Simulation summary

The band of the O-H stretch of weakly hydrogen-bonded OH bonded to Si (the higher in wavenumber of 2 such; 4 modes per cell) at the reacting site after the step O-H* + MoOCl4 → O-MoOCl3* + HCl on α-cristobalite SiO2(101) with 4.9 single silanols per nm² (1.6 nm² cell) was studied in r2SCAN+rVV10 (remark: such values missed their lab check in r2SCAN+rVV10; the product may have lower forms; rough for a hydrogen-bonded group), where its fundamental frequency in the Morse oscillator model equals 3555 1/cm.